Simulation summary

adsorbed SiH3Cl → adsorbed SiH3 + adsorbed Cl on Co/Si-terminated CoSi(100) bearing 1.3 iPr-amd ligands per nm², 1.56 nm² cell, iPr-amd: N,N'-diisopropylacetamidinate by optB88-vdW//rev-vdW-DF2 (remark: the same calculation in rev-vdW-DF2 missed its lab check on clean surfaces' barriers; it may split as it lands; the barrier may be too high, as the path starts above the reactants' lowest state) => activation barrier from the adsorbed reactant 0.63 eV
decomposition of surface-bound HCOOH to surface-bound CHOH and O on Ru(10-15) already carrying 8.9 O adatoms per nm², periodic surface cell of 1.35 square nanometres by rev-vdW-DF2 (remark: this method missed its lab check on clean surfaces' barriers; the barrier may be too high, as the path starts above the reactants' lowest state; the layer rearranges into a higher form than its reference, and a lower one may exist; the search may have missed a lower arrangement of the layer) => activation barrier from the adsorbed reactant 1.57 eV, energy of the transition state relative to the gas-phase reactant 0.60 eV, energy of the transition state less that on the clean surface, both relative to the gas 1.15 eV
reaction Pt(CH3)3(Cp)* → Pt(cyclo[CCHCHCHCH])(CH3)3* + H* on Pt(111) by RPBE//rev-vdW-DF2 (remark: the barrier may be too low, as DFT didn't follow the whole path; the reactant is unbound in this method, so this means little) => activation barrier from the adsorbed reactant 0.57 eV
(Cp)* → CHCHCHCHCH* step on the Rh(100) surface by rev-vdW-DF2 (remark: this method missed its lab check) => activation barrier from the adsorbed reactant 1.02 eV
the reaction Mo(C6H6)(CO)3* → Mo(CO)3* + C6H6* on Mo(110) precovered with 11.4 H per nm², 1.75 nm² cell by rev-vdW-DF2 (remark: this method missed its lab check on clean surfaces' barriers; the surface itself rearranges; only an estimate, as no saddle converged) => activation barrier from the adsorbed reactant 4.38 eV, energy of the transition state relative to the gas-phase reactant -0.15 eV
reaction Al(N(CH3)2)2(Cp)* → Al(N(CH3)2)(Cp)* + N(CH3)2* on Al/Cu-terminated η2-CuAl(001) (axes b < c < a) by RPBE//rev-vdW-DF2 (remark: an adsorbate's ring lies on the surface, and has nearly left its metal) => activation barrier from the adsorbed reactant 0.32 eV
C2H6* → C2H5* + H* on θ-CuAl2(101) (Al/Cu-terminated) by rev-vdW-DF2 (remark: this method missed its lab check) => activation barrier from the adsorbed reactant 1.56 eV, energy of the transition state relative to the gas-phase reactant 1.36 eV
CCF2(ads) → CCF(ads) + F(ads) on the Ir(100) surface by optB88-vdW//rev-vdW-DF2 (remark: the same calculation in rev-vdW-DF2 missed its lab check) => activation barrier from the adsorbed reactant 0.61 eV
splitting of H2* into 2 H* on NiAl(110) terminated by both Al and Ni, with CH3 precoverage of 8.5 per nm², periodic surface cell of 0.94 square nanometres by RPBE//rev-vdW-DF2 (remark: DFT didn't follow the whole path) => activation barrier from the adsorbed reactant 1.18 eV, reverse activation barrier from the separately adsorbed products 1.28 eV, energy of the transition state relative to the gas-phase reactant 1.19 eV
elementary step *CH3OH → *CH2OH + *H on the Si/Ti-terminated (131) facet of TiSi2 (C54 structure, a < b < c) by r2SCAN+rVV10//rev-vdW-DF2 (remark: the same calculation in rev-vdW-DF2 missed its lab check; the barrier may be too low, as DFT didn't follow the whole path) => activation barrier from the adsorbed reactant 1.14 eV, energy of the transition state relative to the gas-phase reactant -0.30 eV
splitting of adsorbed CH into C and H adatoms on Si/Ti-terminated Ti5Si3(0001) by RPBE//rev-vdW-DF2 (remark: the program warned about an electronic state) => activation barrier from the adsorbed reactant 1.03 eV
reaction MoO(OH)Br2* → MoOBr2* + OH* on Mo/Si-terminated tetragonal MoSi2(110) by r2SCAN+rVV10//rev-vdW-DF2 (remark: the same calculation in rev-vdW-DF2 missed its lab check) => activation barrier from the adsorbed reactant 0.67 eV
the reaction SiH2Cl2* → SiHCl2* + H* on Si-terminated CoSi2(111) precovered with 9.0 Cl per nm², 1.12 nm² cell by r2SCAN+rVV10//rev-vdW-DF2 (remark: the same calculation in rev-vdW-DF2 missed its lab check on clean surfaces' barriers; the surface itself rearranges; the layer rearranges into a higher form than its reference, and a lower one may exist; may include a further rebuilding of the surface; a lower path may have been missed) => activation barrier from the adsorbed reactant 2.64 eV, reverse activation barrier from the separately adsorbed products 2.34 eV, energy of the transition state relative to the gas-phase reactant 2.36 eV
reaction Ni(iPr-amd)2* → Ni(iPr-amd)* + iPr-amd* on Ni/Si-terminated NiSi(111) precovered with 2.6 Si per nm², 1.54 nm² cell, iPr-amd: N,N'-diisopropylacetamidinate by r2SCAN+rVV10//rev-vdW-DF2 (remark: the same calculation in rev-vdW-DF2 missed its lab check on clean surfaces' barriers; the surface itself rearranges; the layer rearranges into a higher form than its reference, and a lower one may exist; the path may rise further; only an estimate, as no saddle converged) => activation barrier from the adsorbed reactant 1.55 eV
reaction Hf(HCl)Cp2NCl* → HfCp2NCl* + HCl* on Hf/N-terminated HfN(100) by rev-vdW-DF2 (remark: this method missed its lab check; a reactant or product has no intact minimum) => activation barrier from the adsorbed reactant 0.01 eV
loss of one Cl atom from adsorbed RuCl2(CO)2 to the Al/Ru-terminated RuAl(110) surface, leaving RuCl(CO)2* and Cl* by optB88-vdW//rev-vdW-DF2 (remark: the same calculation in rev-vdW-DF2 missed its lab check) => activation barrier from the adsorbed reactant 0.22 eV